First-principles data

1. Si–C bond cleavage by aqueous F⁻ in the low-k organosilicate cluster model Si(OSiH3)2(OH)-CH3, 3 further explicit waters, etchant at 1 mol/L, associative path: ωB97M-V/SMD//B3LYP-D4 (remark: this method missed its lab check) Gibbs free energy of association of the separated reactants into the reactant complex at 25 °C 27.9 kJ mol⁻¹, Gibbs energy of activation Δ‡G for TS1 measured from the isolated reactants (formation of the Si-F bond, 25 °C) 56.7 kJ mol⁻¹, G_rel of the intermediate (adduct, 25 °C, separated reactants as reference) 46.0 kJ mol⁻¹, ΔG‡(TS2) with respect to the separated reactants for Si–C scission with H transfer at 25 °C 169.6 kJ mol⁻¹, G(product complex) − G(separated reactants) at 25 °C -56.2 kJ mol⁻¹
2. Si-H scission by H2O (aq., Si(GeH3)F2-H cluster for SiGe), 3 further explicit waters, in pure water, associative path: ωB97M-V/C-PCM//B3LYP-D4 (remark: this method missed its lab check) Gibbs free energy of association of the separated reactants into the reactant complex at 25 °C 20.4 kJ mol⁻¹, Gibbs free energy of the first transition state (Si-O bond formation and 2 H transfers) relative to the separated reactants at 25 °C 57.7 kJ mol⁻¹, G_rel of the intermediate (adduct, 25 °C, separated reactants as reference) 38.1 kJ mol⁻¹, G(TS2) − G(separated reactants) for the Si–H bond-breaking and H-transfer step at 25 °C 73.0 kJ mol⁻¹, G(product complex) − G(separated reactants) at 25 °C -85.6 kJ mol⁻¹
3. the aqueous cleavage of the Al-N bond of [Al(OH)3-NH2]⁻ (a cluster model of AlN in an alkali) by water, 3 further explicit waters, in pure water, hydrolysis: PBE0-D3(BJ)/SMD//B3LYP-D4 (remark: this method missed its lab check; includes the metal's uptake of water; the metal may hold too few waters) Gibbs free energy of association of the separated reactants into the reactant complex at 25 °C -50.2 kJ mol⁻¹, Gibbs energy of activation Δ‡G from separated reactants (aluminum–nitrogen bond cleavage, T = 25 °C) -44.9 kJ mol⁻¹, G(product complex) − G(separated reactants) at 25 °C -69.7 kJ mol⁻¹
4. hydrolytic cleavage of the silicon–carbon bond in Si(OH)3-CH2SiH3 (a molecular model for SiC or SiCO) by H3O⁺ in aqueous acid, 1 further explicit water, etchant at 1 mol/L, dissociative path: r2SCAN-D4/SMD//B3LYP-D4 (remark: this method missed its lab check; with so few waters the separated reactants lie too high, so the etchant seems too reactive) Gibbs free energy of association of the separated reactants into the reactant complex at 25 °C 19.2 kJ mol⁻¹, G(TS1) − G(separated reactants) for H transfer at 25 °C 139.7 kJ mol⁻¹, G(INT1) − G(separated reactants) at 25 °C with the bond intact 115.3 kJ mol⁻¹, free energy of INT2 (bond broken, no replacement group bound) with respect to the isolated reactants at 25 °C 89.2 kJ mol⁻¹, G(product complex) − G(separated reactants) at 25 °C -33.4 kJ mol⁻¹
5. the aqueous oxidation of the Ge-Si bond of Ge(SiH3)(OH)2-SiH3 (a cluster model of SiGe) by HO2⁻, 4 further explicit waters, etchant at 1 mol/L, multistep oxidation: PBE0-D3(BJ)/SMD//B3LYP-D4 (remark: this method missed its lab check) Gibbs free energy of association of the separated reactants into the reactant complex at 25 °C 0.0 kJ mol⁻¹, Gibbs energy of activation Δ‡G for TS1 measured from the isolated reactants (formation of the Si-O bond, 25 °C) 22.5 kJ mol⁻¹, free energy ΔG_int at 25 °C of the reaction intermediate prior to bond scission relative to the free reactants 10.5 kJ mol⁻¹, Gibbs energy of the second transition state relative to the separated reactants (Ge-O forms, Ge-Si breaks, O-O breaks and H transfer, 25 °C) 16.4 kJ/mol, G(product complex) − G(separated reactants) at 25 °C -445.2 kJ mol⁻¹
6. aqueous cleavage of the Si-O bond of Si(CH3)3-OSi(CH3)2(OSi(CH3)3) by acid hydrolysis with H3O⁺, 3 further explicit waters, etchant at 1 mol/L, direct path with no adduct: LC-ωPBE-D3(BJ)/SMD//B3LYP-D4 (remark: this method missed its lab check; probably too high, as the hydronium must stay beside the bond) Gibbs free energy of association of the separated reactants into the reactant complex at 25 °C 22.7 kJ mol⁻¹, Gibbs energy of the transition state relative to the separated reactants (Si-O forms and Si-O breaks, 25 °C) 89.0 kJ/mol, G(product complex) − G(separated reactants) at 25 °C 35.3 kJ mol⁻¹
7. HF attack on a SiF3-OSiH3 cluster representing SiO2 with Si–O bond rupture in aqueous medium, 3 further explicit waters, etchant at 1 mol/L, associative path: PBE0-D3(BJ)/SMD//B3LYP-D4 (remark: this method missed its lab check) Gibbs free energy of association of the separated reactants into the reactant complex at 25 °C 26.2 kJ mol⁻¹, Gibbs free energy of the first transition state (Si-F bond formation and 2 H transfers) relative to the separated reactants at 25 °C 37.6 kJ mol⁻¹, Gibbs free energy of the first intermediate (adduct) relative to the separated reactants at 25 °C 2.0 kJ mol⁻¹, ΔG‡ of TS2 (Si–O bond making with H transfer, 25 °C) measured from the separated reactants 26.9 kJ mol⁻¹, Gibbs energy ΔG of the 2nd intermediate (addition complex) relative to the infinitely separated reactants at 25 °C 19.7 kJ mol⁻¹, Gibbs free energy of the third intermediate (adduct) relative to the separated reactants at 25 °C 9.9 kJ mol⁻¹
8. H3PO4-assisted hydrolysis of the Si–O bond in the SiO2 cluster model Si(OH)3-OSiH3 in aqueous solution, 3 further explicit waters, etchant at 1 mol/L, associative path: ωB97M-V/SMD//B3LYP-D4 (remark: this method missed its lab check) Gibbs free energy of association of the separated reactants into the reactant complex at 25 °C 13.6 kJ mol⁻¹, Gibbs energy of activation Δ‡G for TS1 measured from the isolated reactants (formation of the Si-O bond, 25 °C) 61.9 kJ mol⁻¹, Gibbs free energy of the first intermediate (adduct) relative to the separated reactants at 25 °C 61.8 kJ mol⁻¹, G_rel of the 2nd TS (H transfer, 25 °C, reference: reactants at infinite separation) 75.5 kJ mol⁻¹, Gibbs energy ΔG of the 2nd intermediate (addition complex) relative to the infinitely separated reactants at 25 °C 75.0 kJ mol⁻¹, Gibbs free energy of the third intermediate (adduct) relative to the separated reactants at 25 °C 84.5 kJ mol⁻¹
9. the aqueous cleavage of the Si-O bond of Si(CH3)3-OSi(OH)3 (a cluster model of a silylated oxide or low-k film) by water (helped by H3PO4), 3 further explicit waters, etchant at 1 mol/L, direct path with no adduct: ωB97M-V/C-PCM//B3LYP-D4 (remark: this method missed its lab check) Gibbs free energy of association of the separated reactants into the reactant complex at 25 °C 39.0 kJ mol⁻¹, Gibbs free energy of the transition state (Si–O formation, Si–O cleavage and 2 H transfers) relative to the separated reactants at 25 °C 110.0 kJ mol⁻¹, G(product complex) − G(separated reactants) at 25 °C 24.8 kJ mol⁻¹
10. Zn–O scission by OH⁻(aq) in a cluster model of In, Ga, Zn or Sn oxide such as IGZO or ITO (Zn(OH)(H2O)2–OGa(OH)2(H2O)), 3 further explicit waters, etchant at 1 mol/L, hydrolysis: ωB97M-V/C-PCM//B3LYP-D4 (remark: this method missed its lab check; includes the metal's uptake of water; the metal may hold too few waters; forms with a further bridge, which can be much lower, were left out) Gibbs free energy of association of the separated reactants into the reactant complex at 25 °C -46.4 kJ mol⁻¹, Gibbs energy of activation Δ‡G from separated reactants (zinc–oxygen bond cleavage, T = 25 °C) -21.8 kJ mol⁻¹, G(product complex) − G(separated reactants) at 25 °C -35.8 kJ mol⁻¹
11. oxidative attack of Cl2 on the Si–Si bond of SiH(SiH3)2–SiH3 (a cluster representing silicon) in water, 3 further explicit waters, etchant at 1 mol/L, one-step oxidation: r2SCAN-D4/SMD//B3LYP-D4 (remark: this method missed its lab check) Gibbs free energy of association of the separated reactants into the reactant complex at 25 °C 32.4 kJ mol⁻¹, Gibbs energy of the transition state relative to the separated reactants (Si-Cl forms, Si-O forms, Si-Si breaks, Cl-Cl breaks and H transfer, 25 °C) 66.3 kJ/mol, G(product complex) − G(separated reactants) at 25 °C -332.6 kJ mol⁻¹
12. cleavage of the Si–N bond in the silicon nitride model cluster Si(OH)3-NHSiH3 by aqueous HF2⁻ in the presence of NH4⁺, 3 further explicit waters, etchant at 1 mol/L, its parts already together, associative path: LC-ωPBE-D3(BJ)/SMD//B3LYP-D4 (remark: this method missed its lab check) Gibbs free energy of association of the separated reactants into the reactant complex at 25 °C 10.7 kJ mol⁻¹, Gibbs energy of activation Δ‡G for TS1 measured from the isolated reactants (formation of the Si-F bond, 25 °C) 54.0 kJ mol⁻¹, Gibbs free energy of the first intermediate (adduct) relative to the separated reactants at 25 °C 32.3 kJ mol⁻¹, G_rel of the 2nd TS (H transfer, 25 °C, reference: reactants at infinite separation) 43.0 kJ mol⁻¹, Gibbs energy ΔG of the 2nd intermediate (addition complex) relative to the infinitely separated reactants at 25 °C 3.7 kJ mol⁻¹, G(product complex) − G(separated reactants) at 25 °C -19.3 kJ mol⁻¹
13. aqueous cleavage of the Si-Ge bond of Si(OSiH3)2(GeH3)-GeH3 (a cluster model of SiGe under its native oxide) by F⁻, 3 further explicit waters, etchant at 1 mol/L, associative path: LC-ωPBE-D3(BJ)/SMD//B3LYP-D4 (remark: this method missed its lab check) Gibbs free energy of association of the separated reactants into the reactant complex at 25 °C 44.2 kJ mol⁻¹, Gibbs free energy of the first intermediate (adduct) relative to the separated reactants at 25 °C 35.5 kJ mol⁻¹, relative free energy of TS2 at 25 °C (Si-Ge cleavage, separated reactants taken as zero) 62.1 kJ mol⁻¹, G(INT2) − G(separated reactants) at 25 °C (bond broken, new group on the center) 41.2 kJ mol⁻¹, relative free energy ΔG of the bond-cleaved intermediate Int3 bearing a new group on the centre at 25 °C (separated reactants taken as zero) 63.3 kJ mol⁻¹, G(product complex) − G(separated reactants) at 25 °C -57.2 kJ mol⁻¹
14. aqueous oxidation of the Si-Si bond of SiH(OH)-Si on an edge of a ten-atom cage cut from silicon and capped with H, as on a (100) face (a cluster model of silicon) by peracetic acid, 3 further explicit waters, etchant at 1 mol/L, multistep oxidation: ωB97M-V/SMD//B3LYP-D4 (remark: this method missed its lab check) Gibbs free energy of association of the separated reactants into the reactant complex at 25 °C 15.3 kJ mol⁻¹, Gibbs free energy of the first transition state (Si-O bond formation and 3 H transfers) relative to the separated reactants at 25 °C 73.3 kJ mol⁻¹, G_rel of the intermediate (adduct, 25 °C, separated reactants as reference) 34.2 kJ mol⁻¹, Gibbs energy of the second transition state relative to the separated reactants (2 Si-O bonds form, Si-Si breaks and O-O breaks, 25 °C) 78.5 kJ/mol, G(product complex) − G(separated reactants) at 25 °C -490.7 kJ mol⁻¹
15. wet-chemical Si-Si bond oxidation by aqueous peracetic acid in a Si(SiH3)F2-SiH3 cluster representing silicon, 3 further explicit waters, etchant at 1 mol/L, multistep oxidation: LC-ωPBE-D3(BJ)/SMD//B3LYP-D4 (remark: this method missed its lab check) Gibbs free energy of association of the separated reactants into the reactant complex at 25 °C 26.3 kJ mol⁻¹, G(TS1) − G(separated reactants) for Si–O bond formation with H transfer at 25 °C 34.7 kJ mol⁻¹, G_rel of the intermediate (adduct, 25 °C, separated reactants as reference) 32.5 kJ mol⁻¹, G(TS2) − G(separated reactants) at 25 °C (TS2: Si–O formation, Si–Si and O–O cleavage) 74.0 kJ mol⁻¹, G(product complex) − G(separated reactants) at 25 °C -525.6 kJ mol⁻¹
16. Si-C bond breaking by NH2O⁻ in the water-solvated SiF3-CH3 cluster model of a low-permittivity organosilicate, 3 further explicit waters, etchant at 1 mol/L, associative path: r2SCAN-D4/SMD//B3LYP-D4 (remark: this method missed its lab check) Gibbs free energy of association of the separated reactants into the reactant complex at 25 °C 27.7 kJ mol⁻¹, G(TS1) − G(separated reactants) for Si–O bond formation with H transfer at 25 °C 31.5 kJ mol⁻¹, Gibbs free energy of the first intermediate (adduct) relative to the separated reactants at 25 °C -50.6 kJ mol⁻¹, ΔG‡ of TS2 (Si–O bond making with H transfer, 25 °C) measured from the separated reactants 70.5 kJ mol⁻¹, Gibbs energy ΔG of the 2nd intermediate (addition complex) relative to the infinitely separated reactants at 25 °C -15.8 kJ mol⁻¹, Gibbs energy of the third transition state relative to the separated reactants (Si-C breaks and H transfer, 25 °C) 44.7 kJ/mol
17. Ge–Ge bond rupture on HF2⁻ attack in aqueous medium (germanium represented by the cluster Ge(GeH3)2(OH)–GeH3), 3 further explicit waters, etchant at 1 mol/L, direct path with no adduct: PBE0-D3(BJ)/SMD//B3LYP-D4 (remark: this method missed its lab check) Gibbs free energy of association of the separated reactants into the reactant complex at 25 °C 19.3 kJ mol⁻¹, free energy ΔG at 25 °C of the first activated complex, in which Ge-F forms as Ge-Ge breaks, taking the separated reactants as zero 123.2 kJ mol⁻¹, ΔG of the intermediate vs. separated reactants (bond broken, new group bound to the center, 25 °C) 119.6 kJ mol⁻¹, relative Gibbs energy of TS2 (3 H transfers, 25 °C, separated reactants = 0) 133.2 kJ mol⁻¹, G(product complex) − G(separated reactants) at 25 °C 32.7 kJ mol⁻¹
18. the aqueous cleavage of the Ti-O bond of Ti(OH)2F-OTi(OH)3 (a cluster model of TiO2) by OH⁻, 3 further explicit waters, etchant at 1 mol/L, hydrolysis: ωB97M-V/SMD//B3LYP-D4 (remark: this method missed its lab check; includes the metal's uptake of water; the metal may hold too few waters; forms with a further bridge, which can be much lower, were left out) Gibbs free energy of association of the separated reactants into the reactant complex at 25 °C -52.9 kJ mol⁻¹, Gibbs energy of activation Δ‡G from separated reactants (titanium–oxygen bond cleavage, T = 25 °C) -11.9 kJ mol⁻¹, G(product complex) − G(separated reactants) at 25 °C -23.2 kJ mol⁻¹
19. breaking of the Si–O bond in the SiO2 model compound Si(OH)2F-OSi(OH)3 by HF combined with H3PO4 under aqueous conditions, 3 further explicit waters, etchant at 1 mol/L, its parts already together, associative path: ωB97M-V/SMD//B3LYP-D4 (remark: this method missed its lab check) Gibbs free energy of association of the separated reactants into the reactant complex at 25 °C 22.9 kJ mol⁻¹, G(TS1) − G(separated reactants) for Si–F bond formation with H transfer at 25 °C 43.4 kJ mol⁻¹, Gibbs free energy of the first intermediate (adduct) relative to the separated reactants at 25 °C 23.8 kJ mol⁻¹, G_rel of the 2nd TS (H transfer, 25 °C, reference: reactants at infinite separation) 47.7 kJ mol⁻¹, Gibbs energy ΔG of the 2nd intermediate (addition complex) relative to the infinitely separated reactants at 25 °C 44.5 kJ mol⁻¹, G(product complex) − G(separated reactants) at 25 °C 12.1 kJ mol⁻¹
20. HF attack on a Sn(OH)2F-OSn(OH)3 cluster representing SnO2 with Sn–O bond rupture in aqueous medium, 3 further explicit waters, etchant at 1 mol/L, a path on which the metal first binds the new group: ωB97M-V/SMD//B3LYP-D4 (remark: this method missed its lab check; includes the metal's uptake of water; the metal may hold too few waters; forms with a further bridge, which can be much lower, were left out) Gibbs free energy of association of the separated reactants into the reactant complex at 25 °C -85.9 kJ mol⁻¹, Gibbs free energy of the first transition state (Sn-F bond formation and 2 H transfers) relative to the separated reactants at 25 °C -69.1 kJ mol⁻¹, G_rel of the intermediate after coordination of a new non-water ligand to the metal and before bond cleavage (25 °C, reference: separated reactants) -117.0 kJ mol⁻¹, G(product complex) − G(separated reactants) at 25 °C -104.0 kJ mol⁻¹
21. aqueous oxidation of the Si-Si bond of SiH-Si at a corner of a ten-atom cage cut from silicon and capped with H, as on a (111) face (a cluster model of silicon) by peracetic acid, 3 further explicit waters, etchant at 1 mol/L, one-step oxidation: ωB97M-V/SMD//B3LYP-D4 (remark: this method missed its lab check) Gibbs free energy of association of the separated reactants into the reactant complex at 25 °C 21.5 kJ mol⁻¹, Gibbs energy of the transition state relative to the separated reactants (2 Si-O bonds form, Si-Si breaks, O-O breaks and H transfer, 25 °C) 121.4 kJ/mol, G(product complex) − G(separated reactants) at 25 °C -443.2 kJ mol⁻¹
22. the aqueous cleavage of the Ga-N bond of Ga(OH)2(H2O)-NHGa(OH)2(H2O) (a cluster model of GaN) by HF2⁻ with NH4⁺, 3 further explicit waters, etchant at 1 mol/L, its parts already together, a path on which the metal first binds the new group: ωB97M-V/SMD//B3LYP-D4 (remark: this method missed its lab check; includes the metal's uptake of water; the metal may hold too few waters; forms with a further bridge, which can be much lower, were left out) Gibbs free energy of association of the separated reactants into the reactant complex at 25 °C -7.4 kJ mol⁻¹, Gibbs energy of activation Δ‡G for TS1 measured from the isolated reactants (formation of the Ga-F bond, 25 °C) 9.4 kJ mol⁻¹, relative free energy ΔG of IM1 at 25 °C (bond still intact, new ligand other than water at the metal centre, separated reactants taken as zero) -20.8 kJ mol⁻¹, ΔG(separated reactants → transition state 2) for forming the Ga–F bond at 25 °C 0.1 kJ mol⁻¹, Gibbs free energy of the second intermediate (bond intact, new non-water ligand on the metal) relative to the separated reactants at 25 °C -39.4 kJ mol⁻¹, ΔG(TS3, Ga–N cleavage) vs. separated reactants at 25 °C 14.1 kJ mol⁻¹
23. the aqueous oxidation of the Si-Si bond of SiH(OSiH3)(SiH3)-SiH3 (a cluster model of silicon's native oxide) by peracetic acid, 3 further explicit waters, etchant at 1 mol/L, multistep oxidation: PBE0-D3(BJ)/SMD//B3LYP-D4 (remark: this method missed its lab check) Gibbs free energy of association of the separated reactants into the reactant complex at 25 °C 25.2 kJ mol⁻¹, Gibbs free energy of the first transition state (Si-O bond formation and 2 H transfers) relative to the separated reactants at 25 °C 62.8 kJ mol⁻¹, G_rel of the intermediate (adduct, 25 °C, separated reactants as reference) 57.4 kJ mol⁻¹, G(TS2) − G(separated reactants) at 25 °C (TS2: Si–O formation, Si–Si and O–O cleavage) 78.2 kJ mol⁻¹, G(product complex) − G(separated reactants) at 25 °C -476.5 kJ mol⁻¹
24. H3O⁺-mediated Si–C bond hydrolysis in Si(OH)2F–CH3 (low-k SiCOH cluster model) in aqueous solution, 3 further explicit waters, etchant at 1 mol/L, associative path: r2SCAN-D4/SMD//B3LYP-D4 (remark: this method missed its lab check; probably too high, as the hydronium must stay beside the bond) Gibbs free energy of association of the separated reactants into the reactant complex at 25 °C 25.7 kJ mol⁻¹, Gibbs energy of activation Δ‡G for TS1 measured from the isolated reactants (formation of the Si-O bond, 25 °C) 65.2 kJ mol⁻¹, G_rel of the intermediate (adduct, 25 °C, separated reactants as reference) 63.8 kJ mol⁻¹, relative Gibbs energy of TS2 at 25 °C (Si-C cleavage and 2 H transfers, separated reactants = 0) 175.6 kJ mol⁻¹, G(product complex) − G(separated reactants) at 25 °C -53.3 kJ mol⁻¹